[HSE06+SOC] AgAuO2 (P21/c): intrinsic Seebeck coefficient along the direction of highest electrical conductivity at 900 K = -823 μV K⁻¹, Seebeck coefficient S of the undoped material at 900 K along the axis of second-highest conductivity = -285 μV K⁻¹, undoped Seebeck coefficient along the third-best conducting direction at 900 K = 285 μV K⁻¹
[r2SCAN+SOC] S9Sb8Se3 (P-1) (remark: The undoped crystal's own electrons and holes change the coefficient by 10 μV/K or more up to 10¹⁸ per cm³ at 900 K, and the second set's often at heavier doping and lower temperature too. Those values hang on the gap, and on giving electrons and holes the same relaxation time. r2SCAN usually makes a gap too narrow. In the DFT code and without spin-orbit coupling, HSE06 gives these bands a gap of 1.68 eV): undoped Seebeck coefficient at 600 K = -645 μV K⁻¹, undoped Seebeck coefficient at 900 K = -486 μV K⁻¹
[HSE06+SOC] AlBW MAB phase: thermoelectric power of the undoped crystal parallel to the c axis at 300 K = -13 μV K⁻¹, thermoelectric power of the undoped crystal parallel to the c axis at 600 K = -19 μV K⁻¹, thermoelectric power of the undoped crystal parallel to the c axis at 900 K = -21 μV K⁻¹
[HSE06+SOC] AsCdPSi (I212121): Seebeck tensor component Saa at 900 K without doping = -346 μV K⁻¹, intrinsic b-axis thermopower at 900 K = -394 μV K⁻¹, thermoelectric power of the undoped crystal parallel to the c axis at 900 K = -224 μV K⁻¹